Computed values

With DFT-LDA, we obtain for perovskite CaTiO3 with 6 Y for Ca and 6 Al for Ti in 8 formula units (one quasi-random cell, stress-free, space group Pm, pseudocubic axes a ≤ b ≤ c, single domain at 0 K and fixed strain) (remark: not checked against measurements; the perovskite cell's tilts and polarity may come from its cation order; r2SCAN+rVV10 overestimates undoped CaTiO3's permittivity) a relative permittivity ε_r in the a direction from the D–E chord between ±1 MV/cm of 23.1, a change in a-axis polarization from 0 to 1 MV/cm of 1.96 μC/cm2 and an energy storage density at 1 MV/cm along the a axis of 0.98 J/cm³.

Calculations on a Ga atom (bonded to 4 O; 3.88 Å from the defect) at interstitial H (charge -1; as a hydroxyl; nearest metals Ga at 2.4 Å, Ga at 2.6 Å, Zn at 2.9 Å, In at 2.9 Å and Zn at 3.0 Å) in amorphous form of InGaZnO4 with HSE06 on r2SCAN geometries (remark: such values missed their lab check; a learned potential made the glass; it may ionize in a larger cell; metals trap two of the electrons, and in HSE06 such forms are almost never as stable as charge +1; includes a lasting rearrangement of the glass) yield a nuclear quadrupole coupling constant C_Q of ⁷¹Ga of -16.9 MHz.

Calculations on a B(O) center in hafnium orthosilicate (HfSiO4) (I41/amd) with DD-RSH-CAM (remark: a charge may not be stable) yield an emission bandwidth at room temperature for hole capture by a center of charge +2 of 1.04 eV.

With HSE06 on r2SCAN+rVV10 geometries, we obtain for wurtzite GaN ((0001) film at -1% biaxial strain, lowest unconstrained path found for polarization reversal in 48 formula units) (remark: not checked against measurements) a ferroelectric switching energy barrier of 125.4 meV per formula unit.